Computed values

| Crystal | Space group | Case | Theory | Remark | Formation energy [eV] |
|---|---|---|---|---|---|
| AgCuPS4 | I-4 | neutral Ag vacancy, 35-atom cell, from the pure elements | hybrid DFT (HSE06) | doubtful: it includes the strain energy of another functional's geometry | 1.55 |
| Ga₆Te₄SeS | - | neutral sulfur-on-tellurium antisite defect (site 4 of 4) in a sheet, 60-atom cell, chemical potentials of the pure elements | r2SCAN+D4 | doubtful: it includes the strain energy of another functional's geometry | -0.71 |
| Zr8C4O | P-4m2 | neutral Zr vacancy (site 1 of 4), 26-atom cell, from the pure elements | DFT (r2SCAN) | - | 4.44 |
| orthorhombic Rb₄Zn₂PbSn | Amm2, #38 | neutral lead-on-zinc antisite defect, 32-atom cell, chemical potentials of the pure elements | MACE-MPA-0 (machine-learned potential) | - | 0.06 |
| BaZnOS | Pca21 | neutral S interstitial, 32-atom cell, from the pure elements | SevenNet-l3i5+D3(BJ) (machine-learned potential) | - | 0.66 |
| tetragonal Y₄Rh₃Au | P4/mmm, #123 | neutral rhodium vacancy (site 1 of 2), 32-atom cell, chemical potentials of the pure elements | DFT-PBEsol | - | 1.71 |
| monoclinic InBiO₄ | P2/c, #13 | neutral indium-on-bismuth antisite defect, 24-atom cell, chemical potentials of the pure elements | SevenNet-l3i5+D3(BJ) (machine-learned potential) | - | 1.00 |
| cubic MgYIr₄ | F4̄3m, #216 | neutral magnesium-on-iridium antisite defect, 24-atom cell, chemical potentials of the pure elements | DFT-PBEsol | - | -0.01 |